First-principles data

CaIr<sub>4</sub>Si<sub>2</sub> (space group P4<sub>2</sub>/mnm, tetragonal) | r²SCAN | ε′(633 nm): 7.9 | imaginary relative permittivity (2nk) at 633 nm: 21
NiGaCrO<sub>4</sub> (space group Imma, orthorhombic) | r²SCAN+U | magnitude of e²qQ/h at the Ga site: 6.47 MHz | highest pure quadrupole resonance frequency of gallium: 3.59 MHz | zz component of the Cr electric-field-gradient tensor in its principal axis system: -2.23 ×10²¹ V/m² | EFG asymmetry (Cr): 0.19 | magnitude of e²qQ/h at the Cr site: 8.08 MHz | highest pure quadrupole resonance frequency of chromium: 4.07 MHz
L21 Ru<sub>2</sub>NbAl | r²SCAN | ε<sub>2</sub>^inter(3 eV): 36 | ε<sub>2</sub>^inter(5 eV): 14
Sc2AlVO6 (space group R3) | r²SCAN+U | valence-band separation E<sub>v1</sub> − E<sub>v2</sub> within the VBM spin channel: 0.03 eV
CaPdAl (space group Pnma, orthorhombic) | r²SCAN | mean Bader atomic volume of calcium: 13.8 Å3 | mean Bader atomic volume of palladium: 32.6 Å3 | mean Bader atomic volume of aluminum: 14.5 Å3
eta2-CuAl | r²SCAN | ε′(633 nm): 3.1 | imaginary relative permittivity (2nk) at 633 nm: 19
NaTl<sub>3</sub>F<sub>6</sub> (space group Fm-3m, cubic) | r²SCAN | r2SCAN band gap before spin-orbit correction: 4.05 eV
C<sub>18</sub>H<sub>4</sub>N<sub>2</sub>O<sub>4</sub> (space group P2<sub>1</sub>/c, monoclinic) | r²SCAN+rVV10 | distance between the nearest carbon and hydrogen atoms: 1.08 Å | distance between the nearest carbon and nitrogen atoms: 1.16 Å | distance between the nearest carbon and oxygen atoms: 1.21 Å | shortest C–C bond length: 1.39 Å
SrMg<sub>3</sub>Zn<sub>3</sub> (space group P6<sub>3</sub>/m, hexagonal) | r²SCAN | hyperbolic window width: 0.00 eV | average imaginary part of the interband relative permittivity (800–2500 nm): 62
MgMnIn2Br6 (space group P-1) | r²SCAN+U+rVV10 | E<sub>f</sub>: -1.14 eV atom⁻¹
orthorhombic Co2Ga8Pr (space group Pbam) | r²SCAN | mean Bader atomic volume of praseodymium: 20.2 Å3 | mean Bader atomic volume of cobalt: 13.4 Å3 | mean Bader atomic volume of gallium: 16.2 Å3
Y<sub>2</sub>ZnIn (space group Fm-3m, cubic) | r²SCAN | Y 4d contribution to N(E<sub>F</sub>) in states per eV per Y atom: 1.14 | Zn 3d contribution to N(E<sub>F</sub>) in states per eV per Zn atom: 0.013 | In 5s contribution to N(E<sub>F</sub>) in states per eV per In atom: 0.029 | In 5p contribution to N(E<sub>F</sub>) in states per eV per In atom: 0.080
Mn5Pd4Pt (space group Pmmm) | r²SCAN | DOS at E<sub>F</sub>: 0.11 per eV per atom
Ba<sub>8</sub>Rh<sub>3</sub>Ag<sub>2</sub> (space group C2/m, monoclinic) | r²SCAN | calculated energy band gap: 0.00 eV
Sr<sub>3</sub>Pd<sub>2</sub>Sn<sub>3</sub> (space group C2/m, monoclinic) | r²SCAN | ε<sub>2</sub>^inter(0.5 eV): 51 | ε<sub>2</sub>^inter(0.75 eV): 42 | ε<sub>2</sub>^inter(1 eV): 33 | ε<sub>2</sub>^inter(1.25 eV): 24 | ε<sub>2</sub>^inter(1.5 eV): 18 | ε<sub>2</sub>^inter(2 eV): 11
La<sub>6</sub>Pd<sub>2</sub>O (space group P2<sub>1</sub>/c, monoclinic) | r²SCAN | number of 2p electrons per oxygen atom in filled states: 4.8 | O 2p-band center vs. E<sub>F</sub> (occupied states): -5.04 eV